formula, symmetry, theory, remark, "energy of mixing ΔE_mix (reference states: MgMoO₄ and CaMoO₄, both in space group P2/c) [meV atom⁻¹]"
CaMgMo₂O₈, "P2, No. 3", TM, doubtful: it includes the strain energy of another functional's geometry, 44.48